## pristine Rh(111), surface Rh atom (bonded to 9 Rh, and to I of the adsorbate; 0.1 Å above the adsorbate-free surface's top heavy atom; one of 3 alike) beside intact adsorbed HI, adsorbate coverage of 1.01 per nm²
RPBE ΔSCF on r2SCAN+rVV10 geometries results
remark: its lab check passed, but had no case like this; at best metastable, as a reacted form is lower
core-level Rh 3d5/2 binding energy (from the Fermi level, calibrated to one measured line): 306.87 eV
core-level Rh 3d5/2 binding-energy shift (relative to the substrate's own line): -0.35 eV